Simulation summary

carbon vacancy near the interface of SiO₂ with the two polar faces of 4H-SiC in model 3, interface 1: SiO₂ on Si-face 4H-SiC(0001), depth in SiC: 1.2 Å, nearest neighbors of site: 4 Si; HISS (remark: one site in one model; the same calculation in HSE06 missed its lab check); transition level above valence band of 4H-SiC (0/-1) 3.22 eV